Relaxed structures from a DFT study of As on Si's site at the 90° Shockley partial in Si (Fd-3m)

They can include metastable forms and reference structures, such as a clean host or a free molecule. Learned potentials proposed many of the starting structures, and made any amorphous part.

The defect in the dipole's cell (AsSi575, net moment 1 μB), relaxed in r2SCAN:
576
Lattice="18.8433 -18.9121 -0.0004 21.0148 18.9121 -0.0003 0 0 15.3992" pbc="T T T"
Si 16.458 -12.989 0.044
Si 23.085 -12.989 0.043
Si 18.673 -12.201 0.037
Si 25.258 -12.154 0.036
Si 11.929 -9.852 0.031
Si 9.706 -5.789 0.046
Si 30.716 5.793 0.044
Si 32.948 6.66 0.047
Si 26.255 9.057 0.001
Si 28.494 9.856 0.032
Si 15.179 12.162 0.035
Si 21.756 12.211 0.038
Si 17.35 12.998 0.041
Si 23.971 12.999 0.047
Si 21.01 -16.15 0.098
Si 16.559 -15.348 0.085
Si 7.475 -6.657 0.051
Si 9.696 -3.372 0.067
As 31.795 -2.881 0.115
Si 5.069 -2.748 0.107
Si 35.363 2.762 0.097
Si 8.647 2.898 0.127
Si 30.722 3.375 0.06
Si 4.343 3.57 0.099
Si 17.255 15.348 0.093
Si 23.872 15.359 0.09
Si 19.428 16.165 0.096
Si 37.961 -0.388 0.177
Si 2.487 0.405 0.188
Si 35.71 0.409 0.235
Si 4.742 -0.392 0.257
Si 31.304 -0.537 0.496
Si 9.091 0.619 0.531
Si 11.36 0.628 1.424
Si 29.048 -0.588 1.472
Si 15.741 -0.396 1.692
Si 24.662 0.408 1.714
Si 26.434 -3.579 1.809
Si 13.148 -3.475 1.823
Si 19.899 -3.541 1.83
Si 28.65 -2.875 1.807
Si 15.448 -2.742 1.819
Si 22.135 -2.733 1.822
Si 22.403 -0.383 1.766
Si 18.002 0.395 1.757
Si 18.284 2.744 1.817
Si 24.967 2.752 1.828
Si 11.776 2.91 1.784
Si 27.268 3.484 1.833
Si 13.99 3.596 1.803
Si 20.519 3.55 1.831
Si 14.053 5.934 1.843
Si 15.293 -9.842 1.927
Si 21.948 -9.842 1.917
Si 28.52 -9.796 1.867
Si 17.525 -9.056 1.916
Si 24.144 -9.034 1.908
Si 30.734 -6.79 1.871
Si 17.558 -6.693 1.875
Si 24.165 -6.69 1.868
Si 13.084 -5.856 1.878
Si 19.791 -5.9 1.868
Si 26.371 -5.918 1.85
Si 20.63 5.909 1.869
Si 27.335 5.863 1.883
Si 16.259 6.702 1.866
Si 22.863 6.701 1.879
Si 9.686 6.799 1.86
Si 16.284 9.046 1.908
Si 22.898 9.063 1.918
Si 11.905 9.805 1.867
Si 25.13 9.847 1.93
Si 18.479 9.852 1.918
Si 17.697 -16.141 2.019
Si 19.894 -15.348 2.015
Si 13.089 -13.023 1.977
Si 19.788 -12.993 1.968
Si 15.317 -12.213 1.963
Si 21.985 -12.197 1.961
Si 10.814 -9.028 1.957
Si 10.827 -6.623 1.959
Si 32.915 -5.994 1.959
Si 6.319 -5.887 1.981
Si 6.246 -3.514 2.019
Si 35.008 -2.745 2.021
Si 8.467 -2.649 2.028
Si 31.955 2.649 2.015
Si 5.44 2.769 2.035
Si 34.178 3.515 2.009
Si 7.568 3.662 2.039
Si 7.508 5.994 1.967
Si 29.595 6.625 1.958
Si 29.609 9.03 1.957
Si 18.445 12.206 1.962
Si 25.107 12.218 1.967
Si 20.642 13.004 1.969
Si 20.537 15.359 2.015
Si 22.734 16.154 2.022
Si 32.894 -3.666 2.083
Si 1.417 -0.398 2.106
Si 39.025 0.412 2.1
Si 34.637 -0.4 2.176
Si 5.809 0.422 2.207
Si 8.088 -0.311 2.39
Si 32.355 0.308 2.373
Si 12.373 -0.305 3.419
Si 28.015 0.318 3.457
Si 25.731 -0.388 3.62
Si 14.666 0.405 3.592
Si 29.647 -3.747 3.747
Si 23.203 -3.528 3.749
Si 25.425 -2.734 3.73
Si 12.025 -2.647 3.74
Si 19.076 -0.399 3.69
Si 21.329 0.41 3.696
Si 14.997 2.749 3.72
Si 17.219 3.539 3.746
Si 10.773 3.759 3.734
Si 18.638 -9.842 3.846
Si 25.225 -9.823 3.838
Si 14.168 -9.051 3.848
Si 20.853 -9.048 3.837
Si 27.421 -9.048 3.794
Si 14.197 -6.669 3.807
Si 20.884 -6.69 3.797
Si 27.422 -6.729 3.779
Si 29.64 -6.051 3.782
Si 16.451 -5.903 3.795
Si 23.098 -5.884 3.789
Si 16.551 -3.54 3.75
Si 18.812 -2.75 3.75
Si 28.388 2.657 3.751
Si 21.605 2.761 3.753
Si 23.866 3.549 3.758
Si 17.324 5.895 3.787
Si 23.969 5.911 3.799
Si 10.78 6.064 3.774
Si 12.999 6.74 3.773
Si 19.538 6.699 3.798
Si 26.223 6.676 3.812
Si 13.002 9.06 3.795
Si 19.572 9.057 3.838
Si 15.198 9.836 3.834
Si 21.787 9.851 3.848
Si 21.009 -16.151 3.948
Si 16.555 -15.35 3.935
Si 16.456 -12.99 3.894
Si 23.084 -12.991 3.893
Si 18.671 -12.203 3.887
Si 25.256 -12.157 3.886
Si 11.929 -9.853 3.88
Si 7.475 -6.657 3.9
Si 9.706 -5.789 3.896
Si 9.696 -3.373 3.917
Si 35.358 2.758 3.948
Si 30.723 3.368 3.91
Si 4.341 3.569 3.949
Si 30.717 5.787 3.892
Si 32.947 6.659 3.897
Si 26.254 9.057 3.851
Si 28.494 9.855 3.882
Si 15.171 12.173 3.888
Si 21.755 12.211 3.889
Si 17.345 13.003 3.891
Si 23.97 12.999 3.897
Si 17.243 15.354 3.948
Si 23.872 15.359 3.94
Si 19.42 16.165 3.945
Si 31.764 -2.869 3.98
Si 5.068 -2.748 3.957
Si 37.95 -0.39 4.028
Si 2.486 0.404 4.038
Si 8.648 2.898 3.977
Si 4.742 -0.392 4.107
Si 35.693 0.403 4.09
Si 31.312 -0.59 4.352
Si 9.091 0.62 4.38
Si 29.053 -0.601 5.306
Si 11.36 0.629 5.273
Si 15.741 -0.396 5.543
Si 28.644 -2.887 5.644
Si 22.402 -0.383 5.617
Si 18.002 0.395 5.608
Si 24.658 0.408 5.565
Si 11.776 2.911 5.633
Si 28.52 -9.797 5.717
Si 30.737 -6.786 5.715
Si 17.559 -6.692 5.725
Si 24.163 -6.692 5.719
Si 13.085 -5.856 5.728
Si 19.792 -5.9 5.718
Si 26.368 -5.921 5.699
Si 26.432 -3.583 5.662
Si 13.148 -3.475 5.673
Si 19.901 -3.541 5.679
Si 15.449 -2.742 5.669
Si 22.136 -2.733 5.671
Si 18.283 2.744 5.668
Si 24.967 2.752 5.678
Si 27.268 3.483 5.682
Si 13.99 3.596 5.653
Si 20.519 3.55 5.682
Si 14.053 5.935 5.693
Si 20.63 5.909 5.719
Si 27.336 5.862 5.733
Si 16.258 6.705 5.715
Si 22.862 6.701 5.729
Si 9.686 6.799 5.71
Si 11.903 9.81 5.717
Si 13.091 -13.02 5.827
Si 19.787 -12.994 5.818
Si 15.318 -12.211 5.813
Si 21.984 -12.198 5.811
Si 15.294 -9.84 5.777
Si 21.946 -9.844 5.767
Si 17.526 -9.055 5.766
Si 10.814 -9.028 5.806
Si 24.142 -9.036 5.758
Si 10.827 -6.623 5.808
Si 32.915 -5.977 5.815
Si 6.319 -5.887 5.831
Si 7.508 5.993 5.817
Si 29.596 6.623 5.807
Si 16.281 9.05 5.756
Si 29.61 9.029 5.806
Si 22.898 9.064 5.768
Si 25.13 9.848 5.78
Si 18.478 9.855 5.767
Si 18.442 12.209 5.811
Si 25.107 12.218 5.817
Si 20.64 13.004 5.818
Si 17.695 -16.142 5.868
Si 19.893 -15.349 5.864
Si 32.862 -3.647 5.883
Si 6.245 -3.515 5.869
Si 34.989 -2.752 5.88
Si 8.466 -2.649 5.878
Si 39.022 0.411 5.948
Si 31.957 2.655 5.87
Si 5.44 2.769 5.885
Si 34.178 3.52 5.861
Si 7.568 3.661 5.889
Si 20.534 15.36 5.863
Si 22.732 16.153 5.871
Si 1.415 -0.398 5.954
Si 34.621 -0.405 6.036
Si 5.809 0.422 6.056
Si 8.088 -0.311 6.239
Si 32.338 0.317 6.216
Si 12.373 -0.305 7.269
Si 28.032 0.315 7.296
Si 14.665 0.405 7.442
Si 19.077 -0.399 7.541
Si 25.742 -0.39 7.464
Si 21.329 0.41 7.547
Si 27.421 -9.047 7.643
Si 20.884 -6.689 7.647
Si 27.424 -6.727 7.627
Si 29.642 -6.046 7.626
Si 16.452 -5.903 7.645
Si 23.098 -5.884 7.639
Si 29.651 -3.741 7.59
Si 16.552 -3.54 7.601
Si 23.202 -3.528 7.6
Si 18.814 -2.751 7.601
Si 25.423 -2.734 7.579
Si 12.025 -2.647 7.59
Si 14.996 2.749 7.57
Si 28.393 2.656 7.599
Si 21.605 2.76 7.603
Si 17.218 3.54 7.595
Si 23.867 3.549 7.608
Si 10.773 3.758 7.584
Si 17.323 5.897 7.635
Si 23.969 5.911 7.649
Si 10.78 6.064 7.623
Si 12.998 6.74 7.622
Si 19.538 6.7 7.648
Si 13.002 9.061 7.643
Si 16.457 -12.989 7.744
Si 23.084 -12.991 7.742
Si 18.672 -12.202 7.737
Si 25.256 -12.157 7.736
Si 11.929 -9.852 7.73
Si 18.638 -9.842 7.696
Si 25.225 -9.823 7.687
Si 14.168 -9.05 7.698
Si 20.853 -9.048 7.687
Si 7.475 -6.658 7.75
Si 14.198 -6.669 7.657
Si 9.706 -5.789 7.745
Si 30.717 5.792 7.744
Si 26.224 6.676 7.662
Si 32.948 6.661 7.747
Si 19.571 9.058 7.687
Si 26.255 9.057 7.701
Si 15.198 9.836 7.685
Si 21.786 9.852 7.697
Si 28.495 9.855 7.731
Si 15.17 12.17 7.733
Si 21.754 12.212 7.737
Si 17.343 13.004 7.741
Si 23.97 12.999 7.747
Si 21.009 -16.151 7.797
Si 16.556 -15.349 7.785
Si 9.696 -3.373 7.766
Si 31.777 -2.876 7.82
Si 5.067 -2.748 7.806
Si 35.359 2.759 7.798
Si 8.648 2.898 7.827
Si 30.726 3.376 7.761
Si 4.341 3.568 7.799
Si 17.244 15.356 7.793
Si 23.87 15.358 7.789
Si 19.421 16.164 7.796
Si 37.952 -0.39 7.878
Si 2.486 0.404 7.886
Si 35.696 0.405 7.937
Si 4.742 -0.392 7.956
Si 31.327 -0.598 8.21
Si 9.091 0.619 8.23
Si 11.359 0.629 9.123
Si 29.066 -0.602 9.152
Si 15.74 -0.396 9.392
Si 24.67 0.406 9.412
Si 26.369 -5.919 9.546
Si 26.434 -3.58 9.51
Si 13.148 -3.474 9.523
Si 19.902 -3.54 9.531
Si 28.646 -2.886 9.487
Si 15.449 -2.742 9.519
Si 22.139 -2.733 9.523
Si 22.409 -0.383 9.466
Si 18.001 0.396 9.458
Si 18.283 2.745 9.517
Si 24.97 2.752 9.526
Si 11.776 2.911 9.483
Si 27.271 3.483 9.531
Si 13.99 3.596 9.503
Si 20.519 3.551 9.531
Si 14.053 5.935 9.543
Si 15.294 -9.839 9.627
Si 21.947 -9.843 9.617
Si 28.52 -9.796 9.565
Si 17.526 -9.055 9.616
Si 24.143 -9.035 9.607
Si 30.737 -6.785 9.56
Si 17.56 -6.692 9.575
Si 24.164 -6.691 9.568
Si 13.085 -5.855 9.577
Si 19.792 -5.899 9.568
Si 20.63 5.91 9.568
Si 27.337 5.862 9.582
Si 16.258 6.703 9.565
Si 22.862 6.701 9.578
Si 9.686 6.8 9.56
Si 16.282 9.047 9.604
Si 22.898 9.064 9.617
Si 11.903 9.811 9.565
Si 25.13 9.848 9.629
Si 18.478 9.854 9.617
Si 17.697 -16.141 9.717
Si 19.894 -15.349 9.714
Si 13.092 -13.018 9.677
Si 19.788 -12.993 9.667
Si 15.319 -12.21 9.663
Si 21.985 -12.197 9.661
Si 10.814 -9.027 9.656
Si 10.827 -6.622 9.658
Si 32.915 -5.978 9.662
Si 6.319 -5.887 9.68
Si 32.864 -3.648 9.73
Si 6.245 -3.515 9.718
Si 34.991 -2.752 9.727
Si 8.466 -2.649 9.727
Si 31.959 2.658 9.72
Si 5.439 2.769 9.734
Si 34.18 3.522 9.711
Si 7.568 3.662 9.739
Si 7.508 5.993 9.667
Si 29.596 6.626 9.658
Si 29.61 9.031 9.657
Si 18.443 12.208 9.658
Si 25.107 12.218 9.666
Si 20.641 13.004 9.668
Si 20.534 15.359 9.714
Si 22.732 16.153 9.722
Si 1.417 -0.398 9.803
Si 39.026 0.412 9.795
Si 34.631 -0.405 9.884
Si 5.809 0.422 9.905
Si 8.088 -0.311 10.089
Si 32.352 0.322 10.067
Si 12.372 -0.305 11.119
Si 28.046 0.315 11.148
Si 25.751 -0.389 11.314
Si 14.665 0.405 11.292
Si 29.647 -3.743 11.435
Si 25.431 -2.733 11.43
Si 12.024 -2.647 11.439
Si 19.078 -0.398 11.389
Si 21.332 0.41 11.394
Si 14.996 2.749 11.419
Si 28.395 2.658 11.448
Si 17.218 3.539 11.445
Si 10.773 3.758 11.434
Si 18.639 -9.841 11.546
Si 25.226 -9.823 11.537
Si 14.168 -9.05 11.547
Si 20.854 -9.047 11.537
Si 27.422 -9.047 11.492
Si 14.198 -6.668 11.507
Si 20.886 -6.689 11.498
Si 27.423 -6.727 11.475
Si 29.641 -6.048 11.471
Si 16.452 -5.902 11.495
Si 23.1 -5.883 11.489
Si 16.551 -3.539 11.45
Si 23.208 -3.527 11.452
Si 18.813 -2.75 11.45
Si 21.606 2.761 11.452
Si 23.868 3.549 11.456
Si 17.324 5.896 11.485
Si 23.969 5.912 11.498
Si 10.779 6.064 11.473
Si 12.998 6.74 11.472
Si 19.538 6.699 11.497
Si 26.224 6.676 11.511
Si 13.002 9.06 11.491
Si 19.572 9.057 11.536
Si 15.199 9.832 11.535
Si 21.787 9.851 11.547
Si 21.01 -16.151 11.647
Si 16.558 -15.348 11.635
Si 16.458 -12.989 11.593
Si 23.084 -12.991 11.592
Si 18.673 -12.201 11.586
Si 25.256 -12.157 11.585
Si 11.929 -9.851 11.58
Si 7.475 -6.657 11.6
Si 9.706 -5.789 11.595
Si 9.695 -3.373 11.616
Si 35.362 2.76 11.647
Si 30.728 3.377 11.611
Si 4.342 3.569 11.648
Si 30.718 5.793 11.594
Si 32.949 6.662 11.597
Si 26.255 9.057 11.55
Si 28.494 9.856 11.581
Si 15.174 12.167 11.575
Si 21.755 12.211 11.587
Si 17.346 13.001 11.591
Si 23.97 12.999 11.597
Si 17.243 15.353 11.64
Si 23.872 15.359 11.639
Si 19.421 16.164 11.648
Si 31.768 -2.868 11.658
Si 5.069 -2.748 11.656
Si 37.959 -0.389 11.725
Si 2.488 0.405 11.735
Si 8.647 2.898 11.677
Si 4.743 -0.392 11.805
Si 35.707 0.407 11.781
Si 31.331 -0.59 12.056
Si 9.091 0.619 12.08
Si 29.074 -0.586 13.018
Si 11.359 0.628 12.973
Si 15.741 -0.396 13.241
Si 28.655 -2.871 13.33
Si 22.409 -0.382 13.314
Si 18.002 0.395 13.307
Si 24.67 0.407 13.26
Si 11.776 2.91 13.333
Si 28.519 -9.796 13.415
Si 30.733 -6.79 13.405
Si 17.559 -6.692 13.425
Si 24.166 -6.689 13.419
Si 13.084 -5.856 13.427
Si 19.792 -5.899 13.417
Si 26.372 -5.917 13.396
Si 26.439 -3.579 13.367
Si 13.148 -3.475 13.373
Si 19.901 -3.54 13.379
Si 15.448 -2.742 13.369
Si 22.137 -2.732 13.371
Si 18.284 2.744 13.367
Si 24.97 2.752 13.376
Si 27.27 3.483 13.379
Si 13.99 3.596 13.352
Si 20.519 3.55 13.38
Si 14.053 5.934 13.392
Si 20.63 5.909 13.418
Si 27.336 5.863 13.432
Si 16.259 6.702 13.415
Si 22.863 6.701 13.428
Si 9.686 6.799 13.41
Si 11.904 9.806 13.416
Si 13.092 -13.019 13.527
Si 19.788 -12.992 13.517
Si 15.319 -12.211 13.513
Si 21.986 -12.196 13.511
Si 15.294 -9.84 13.477
Si 21.948 -9.842 13.467
Si 17.526 -9.055 13.466
Si 10.814 -9.028 13.506
Si 24.144 -9.034 13.457
Si 10.827 -6.622 13.508
Si 32.917 -6.006 13.515
Si 6.319 -5.887 13.53
Si 32.895 -3.678 13.521
Si 7.508 5.994 13.517
Si 29.595 6.626 13.507
Si 16.284 9.046 13.455
Si 29.609 9.031 13.507
Si 22.898 9.064 13.467
Si 25.13 9.847 13.48
Si 18.48 9.852 13.466
Si 18.446 12.206 13.508
Si 25.107 12.218 13.516
Si 20.643 13.004 13.518
Si 17.699 -16.14 13.567
Si 19.895 -15.348 13.564
Si 6.246 -3.514 13.568
Si 35.005 -2.746 13.584
Si 8.466 -2.649 13.577
Si 39.029 0.413 13.645
Si 31.96 2.659 13.571
Si 5.439 2.769 13.584
Si 34.182 3.521 13.56
Si 7.568 3.662 13.589
Si 20.538 15.359 13.562
Si 22.735 16.154 13.571
Si 1.419 -0.397 13.653
Si 34.646 -0.398 13.73
Si 5.808 0.422 13.756
Si 8.087 -0.311 13.939
Si 32.372 0.323 13.903
Si 12.373 -0.305 14.968
Si 28.028 0.319 15.003
Si 14.666 0.405 15.141
Si 19.078 -0.399 15.238
Si 25.74 -0.386 15.168
Si 21.331 0.41 15.243
Si 27.427 -9.042 15.343
Si 20.885 -6.689 15.347
Si 27.426 -6.719 15.327
Si 29.655 -6.056 15.328
Si 16.452 -5.903 15.344
Si 23.099 -5.883 15.338
Si 29.609 -3.749 15.295
Si 16.551 -3.54 15.3
Si 23.202 -3.526 15.3
Si 18.812 -2.75 15.3
Si 25.423 -2.73 15.279
Si 12.024 -2.647 15.289
Si 14.996 2.749 15.269
Si 28.388 2.66 15.3
Si 21.606 2.761 15.302
Si 17.218 3.539 15.295
Si 23.867 3.549 15.306
Si 10.774 3.758 15.284
Si 17.324 5.896 15.336
Si 23.969 5.911 15.348
Si 10.78 6.063 15.323
Si 12.999 6.739 15.322
Si 19.538 6.699 15.347
Si 13.003 9.059 15.342
Si 18.639 -9.841 15.395
Si 25.228 -9.818 15.387
Si 14.168 -9.051 15.397
Si 20.854 -9.047 15.387
Si 14.197 -6.669 15.357
Si 26.224 6.676 15.361
Si 19.572 9.057 15.387
Si 15.201 9.828 15.386
Si 21.787 9.851 15.397
